First-principles data

HfZrSe10 in Amm2; r²SCAN+D3(BJ); mean atomic volume: 26 Å³ per atom
MgZn2O3 in P3m1, No. 156, pressure: 10 GPa; vdW-DF-C09; mean atomic volume: 11 Å³ per atom
Sc6AlSnC2 in Fm-3m, No. 225; WC; electronic DOS in a window of about ±0.4 eV centered on the Fermi energy: 0.356 states/eV per atom
BaRhZn2 in R-3m, No. 166; r²SCAN; electronic DOS in a window of about ±0.2 eV centered on the Fermi energy: 0.506 states/eV per atom; Drude plasma energy ħω_p averaged over directions: 4.216 eV; Drude ħω_p (ab-plane component): 4.948 eV; ħω_p,c: 2.090 eV; direction-averaged ρλ: 17.27 10⁻¹⁶ Ω m²; in-plane ρλ product: 12.89 10⁻¹⁶ Ω m²
TiPtS3Se in P3m1, No. 156, (0001) biaxial strain, ε = -1.6%; rVV10; calculated E_gap: 0.0 eV
CaBeSe2 in I-42d, No. 122; PBEsol; mean atomic volume: 21 Å³ per atom
Sr3Sc2O6 in I4/mmm; r²SCAN; mean atomic volume: 15 Å³ per atom
Pd5In7 in I4mm, No. 107; r²SCAN; wavenumber of the lowest-lying optical phonon at the Brillouin zone centre (negative if imaginary): 55.61 1/cm